We ran r2SCAN-D4//ωB97X-D3(BJ) on gaseous Ru(CO)(PF3) (name: carbonyl(trifluorophosphine)ruthenium) (remark: not checked against measurements; a ground state's spin is unsure) and found that its vertical ionization energy is 7.58 eV, its adiabatic ionisation energy is 7.36 eV, its E(neutral) − E(anion) with both at the neutral equilibrium geometry is 1.19 eV and its electron affinity E(optimized neutral) − E(optimized anion) is 1.71 eV.
When the reaction O-H* + BuCCH → O-(BuCCH·H)* (BuCCH = 1-hexyne) on SiOCH model surface of methylated a-SiO2 (2.8 Si-CH3/nm², 1.4 OH/nm²) (1.45 nm² cell, gas at 10 Pa) is calculated with transition-state theory on ωB97M-V//r2SCAN+rVV10 (remark: r2SCAN+rVV10 missed its lab check on sticking probabilities; one patch of a glass that a learned potential made; the slab may have a lower form), the log₁₀ of the net reaction rate per surface site (s⁻¹) at 150 °C, side reactions ignored is -17.9, the log₁₀ of the net reaction rate per surface site (s⁻¹) at 250 °C, side reactions ignored is -14.7, the log₁₀ of the net reaction rate per surface site (s⁻¹) at 350 °C, side reactions ignored is -12.5 and the log₁₀ of the net reaction rate per surface site (s⁻¹) at 450 °C, side reactions ignored is -10.9.
We ran optB88-vdW//r2SCAN+rVV10 on Mo(CO)6 adsorbed on 4H-SiC(0001), with one H on each top Si atom (0.98 nm² cell) (remark: not checked against measurements; on the hexagonally stacked one of this polytype's two terraces) and found that its molecular adsorption energy (negative if bound) is -0.40 eV.
When the transition state of the gas-phase ligand exchange Ru(EtCp)2 + AlCl3 → Ru(EtCp)Cl + Al(EtCp)Cl2 (singlet path, step 1 of 2) is calculated with ωB97X-D3(BJ), the r_Al–C (bond formed during the reaction) is 2.01 Å and the Mayer bond order of the Al–C bond formed in the reaction is 0.75.
When the fourth transition state in the aqueous cleavage of the Si-O bond of Si(OH)F2-OSiH3 (a cluster model of SiO2) by water (helped by NH4⁺) (3 further explicit waters, etchant at 1 mol/L, associative path; at this point: Si-O breaks) is calculated with ωB97M-V/SMD//B3LYP-D4, the Wiberg bond index of the Si–O bond to the leaving group is 0.26, the intrinsic atomic orbital partial charge on the central silicon atom is 1.99 e and the IAO charge q(O) of the leaving atom is -0.86 e.
When the reaction S(g) → S(surface) on Ni(111) + 14.4 S/nm² (adsorbed on the bare surface) (0.62 nm² cell) is calculated with rev-vdW-DF2//r2SCAN+rVV10 (remark: r2SCAN+rVV10 missed its lab check; a rebuilt layer, which a real surface needn't reach; its electronic state is in doubt), the cumulative average reaction energy up to this coverage, starting from zero is -4.47 eV.
When Ir on Al's site paired with one Al vacancy in Al3Ir in P63/mmc is calculated with r2SCAN meta-GGA (remark: this method missed its lab check on diffusion in compounds; a lower path may exist; a lower form of the defect may exist; the crystal distorts easily, so it may depend on the cell), the E_m in the basal plane is 1.22 eV, the basal-plane migration barrier relative to the lowest metastable state on the path is 0.80 eV and the activation energy for migration along [001] is 2.47 eV.
When the Langmuir–Hinshelwood step AlF(a) + H(a) → Al(a) + HF(a) on the (211) face of Rh is calculated with RPBE//rev-vdW-DF2 (remark: the top lies below the separated reactants or products), the activation barrier with respect to the separately adsorbed reactants is 1.86 eV.
When aqueous [Pb(NH2OH)2(H2O)3]²⁺ (roughly square pyramidal, singlet, ligand bound by 1 O on N and 1 amine N, protonated at O on N and amine N; ligand, in any protonation state: hydroxylamine) is calculated with ωB97M-V/SMD//B3LYP-D4 with no outer waters, the Wiberg bond order from Pb to the ligand's O on N is 0.37, the Wiberg bond order of the Pb–N(amine) bond is 0.32, the smallest Pb–O(water) Wiberg bond index (WBI) is 0.13 and the highest Wiberg bond index (WBI) between Pb and a coordinated water molecule is 0.21.
When the gas-phase reaction GeH3Me → GeH2 + CH4 is calculated with ωB97M(2)//PBE0-D3(BJ) (remark: the same calculation in ωB97M-V missed its lab check), the one-step activation enthalpy at 298 K is 260.8 kJ mol⁻¹.
We ran r2SCAN meta-GGA on P substituting for Al (P_Al) in α-Al2O3 and found that its number of unpaired spins in charge state +2 is 0.0, its number of unpaired spins in charge state 0 is 0.0, its number of unpaired spins in charge state -1 is 1, its number of unpaired spins in charge state -2 is 0.0, its number of unpaired spins in charge state -4 is 0.0 and its P local moment for q = -1 (PAW sphere) is 0.39 μB.
When the dissociation of adsorbed CH2N into adsorbed HCN and H on the Ni/Si-terminated NiSi(111) surface is calculated with harmonic transition-state theory on RPBE//rev-vdW-DF2, the base-10 logarithm of the forward reaction rate constant in s⁻¹ at 200 °C is 0.1, the base-10 logarithm of the forward reaction rate constant in s⁻¹ at 300 °C is 2.4, the base-10 logarithm of the forward reaction rate constant in s⁻¹ at 400 °C is 4.1 and the log10 of the backward rate constant in site⁻¹ s⁻¹ at 300 °C and unit coverages is 2.2.
When anatase TiO2 ((112) film at 0% biaxial strain, space group I41/amd) is calculated with r2SCAN+rVV10 (remark: not checked against measurements), the strain energy relative to the unstrained cell is 0.0 meV per formula unit and the average in-plane stress (tensile positive) is 0.0 GPa.
When the reaction W((CH3)3CN)* → W(CH3C(CH2)(CH3)N)* + H* on Si-terminated tetragonal WSi2(112) is calculated with rev-vdW-DF2 (remark: this method puts whole depositions too far uphill), the surface reaction energy ΔE, each adsorbate in its own cell is -0.15 eV.
We ran rev-vdW-DF2 on r2SCAN+rVV10 geometries on the reaction Si-F + HCl → Si-Cl + HF of one molecule with one Si-F bond in Si36F8O68 model of FSG (SiOF) containing 7 atom % F (at one 1.58 Å bond picked as typical, with the attacked Si bonded to F at 1.58, O at 1.60, O at 1.60 and O at 1.62 Å, and the leaving F to 1 Si) (remark: not checked against measurements; the glass is a bond-switching model) and found that its pre-reaction complex (PRC) formation energy from the free gas molecule and the empty glass host is -0.41 eV.
We ran HISS on low-density a-InGaZnO4 (5.53 g/cm³) with interstitial H (mean over samples) (remark: a learned potential made the glass; not checked against measurements) and found that its thermodynamic transition level (+1/-1) below E_C (most favorable site per charge state, only hydride configurations at q = -1) is -0.42 eV.
When the reaction Zn(PEt3)2* + 2 F* → Zn vacancy + ZnF2(PEt3)2(g) at a top Zn atom (originally bonded to 4 F and 1 O) on fluorinated w-ZnO(10-10) (11.9 F/nm²) (1.34 nm² cell) is calculated with r2SCAN+rVV10 (remark: not checked against measurements; a state may be metastable; crowded by its periodic images; the surface is metastable, as it has a lower form), the desorption energy (E_des) of the etch product is 3.88 eV.
We ran LAK with a full core hole on r2SCAN geometries on an O atom (of a hydroxyl; neighbours Ga at 1.94 Å (which has 4 O), Zn at 2.06 Å (4 O); H at 0.972 Å; 0.97 Å from the defect) at interstitial H (charge +1; as a hydroxyl; nearest metals Ga at 2.4 Å, Zn at 2.7 Å, Zn at 2.8 Å, Zn at 2.9 Å and Ga at 3.0 Å) in amorphous oxide with a metal composition of In:Ga:Zn = 3:1:1 (1 eV broadening, energy scale calibrated to ZnO's measured peak) (remark: such values missed their lab check; a learned potential made the glass) and found that its E_onset (O K-edge, σ = 0.25 Mb) is 533.79 eV, its spectral centroid E_c of the oxygen K-edge absorption in the range 528 to 548 eV is 539.19 eV, its E_peak (O K-edge XAS, peak 1 of 3) is 535.4 eV, its energy of the 2nd of 3 maxima in the oxygen K-edge X-ray absorption spectrum is 537.4 eV and its energy of the 3rd of 3 peaks in the O K-edge XAS spectrum is 542.6 eV.
When the reaction La(HCOO)3* + 3 H* (on O) → La vacancy holding 3 H + La(HCOO)3(g) at a top La atom (originally bonded to 6 O) on bare (0001) surface of hexagonal La2O3 (1.20 nm² cell) is calculated with RPBE//r2SCAN+rVV10 (remark: not checked against measurements), the desorption energy (E_des) of the etch product is 1.56 eV.
We ran PBE0-D3(BJ) on the gas-phase reaction SiH2(NHtBu)2 + H2O → SiH(NHtBu)2(OH) + H2 and found that its enthalpy change of the reaction at 298 K is -93.1 kJ mol⁻¹ and its reaction entropy at 298 K and 1 bar is -30 J/(mol K).
We ran r2SCAN meta-GGA on an O atom (bonded to 3 Ga; 3.64 Å from the defect) at interstitial H (charge -1; as H on metal; nearest metals Ga at 1.7 Å, Ga at 2.0 Å, Ga at 2.5 Å, Zn at 2.9 Å and Ga at 3.1 Å) in amorphous ternary oxide containing gallium and zinc in a mole ratio of 5 to 1 (remark: not checked against measurements; a learned potential made the glass; usually not the lowest form at this charge; without the cell's charged background, about 0.2 eV higher per unit of positive charge; with the core hole its sign may differ) and found that its O 1s XPS binding energy shift (initial-state approximation) referenced to the mean of all O sites in the defect-free film is -0.09 eV and its initial-state ΔBE(O 1s) vs. the same atom without the defect is -0.50 eV.
When an O atom (bonded to 3 In and 1 Ga at 1.88 to 2.39 Å) in amorphous oxide with a metal composition of In:Ga:Zn = 2:1:1 (defect-free, quenched sample 5) is calculated with HSE06 on r2SCAN geometries (remark: such values missed their lab check; a learned potential made the glass; the sign means little, as η is near 1), the ¹⁷O quadrupolar coupling constant C_Q is -1.47 MHz.
We ran CCSD(T)//ωB97X-D3(BJ) on the gas-phase dissociative ionization e⁻ + RuOI2 → RuI2⁺ + O + 2 e⁻ (remark: not checked against measurements; some of this molecule's thresholds have a large triples correction; a ground state's spin is unsure) and found that its thermodynamic energy threshold E_thr at 0 K is 13.39 eV.
When gaseous RuS2 (name: ruthenium disulfide) is calculated with ωB97X-D3(BJ) (remark: a ground state's spin is unsure), the harmonic vibrational frequency of mode 1 of 3 (ascending order) is 136 1/cm, the harmonic vibrational frequency of mode 2 of 3 (ascending order) is 582 1/cm and the harmonic vibrational frequency of mode 3 of 3 (ascending order) is 587 1/cm.
We ran RPBE//rev-vdW-DF2 on RhI2* ⟶ RhI* + I* at the Si-terminated (011) facet of RhSi (MnP structure type, lattice constants b < a < c) (remark: the top lies below the separated reactants or products) and found that its forward activation barrier from the adsorbed reactant is 0.21 eV.
When the gas-phase reaction Bi(OtBu)3 → Bi(OtBu)2 + OtBu is calculated with a collision-limit estimate on ωB97M(2)//PBE0-D3(BJ) (remark: not checked against measurements), the log10 of the upper-bound first-order rate constant (s⁻¹) in the high-pressure limit at 200 °C is -10.8, the log10 of the upper-bound first-order rate constant (s⁻¹) in the high-pressure limit at 300 °C is -5.3 and the log10 of the upper-bound first-order rate constant (s⁻¹) in the high-pressure limit at 400 °C is -1.5.
We ran HSE06 hybrid DFT on a regular In-O bond near the interface of amorphous Al2O3 on amorphous InGaZn4O7 (2.0 Å into the amorphous InGaZn4O7 from interface 2, total charge 0, reaction: among the atoms of In-O + HF, a step that breaks In-O, Zn-F, Zn-O, Zn-O, O-H and Al-O and forms In-F, Zn-O, Zn-O, Zn-F, O-Al, Al-O and O-H) (remark: one path at one site in one model; not checked against measurements) and found that its E_IS − E(site⁰) − E(HF, gas) is 0.11 eV and its energy of the reaction-path end point relative to the neutral site and HF at infinite separation is -0.55 eV.
When IrGa2 in Cmcm (r2SCAN structure, axes a < c < b) is calculated with GGA-PBEsol, the ballistic-limit conductance per cross-sectional area, current crossing the (111) plane is 0.537 ×10¹⁵ S/m².
We ran optB88-vdW//rev-vdW-DF2 on Zn(C2H5)(acac) adsorbed on Ir(111) (acac: acetylacetonate) (remark: the same calculation in rev-vdW-DF2 missed its lab check on binding energies) and found that its free energy of adsorption with harmonic vibrational contributions at 200 °C and 10 Pa is -0.91 eV, its free energy of adsorption with harmonic vibrational contributions at 300 °C and 10 Pa is -0.57 eV and its free energy of adsorption with harmonic vibrational contributions at 400 °C and 10 Pa is -0.23 eV.
We ran r2SCAN+rVV10 on Si(nPr)Cl3 adsorbed on hydroxylated monoclinic ZrO2(-111), with 4.5 bridging OH per nm² (coverage 0.75 per nm², intact) (remark: not checked against measurements; partly dissociated, with a bond stretched by over 18%; at best metastable, as a reacted form is lower in r2SCAN+rVV10; a bond of the surface opens) and found that its E_ad (negative values indicate attraction to the surface) is -2.04 eV.
When the dissociation of adsorbed CCHCH2CCCH2CH2CHO into adsorbed CCHCH2CCCH2CH2CO and H on Ru(0001) is calculated with r2SCAN+rVV10//rev-vdW-DF2 (remark: the same calculation in rev-vdW-DF2 missed its lab check), the forward activation barrier from the adsorbed reactant is 0.23 eV.
When gas-phase ion-pair production with cation rearrangement (e⁻ + C3F6 → CF3CCF2⁺ + F⁻ + e⁻) (parent molecule: hexafluoropropene) is calculated with r2SCAN-D4//ωB97X-D3(BJ) (remark: not checked against measurements), the thermodynamic energy threshold E_thr at 0 K is 9.30 eV.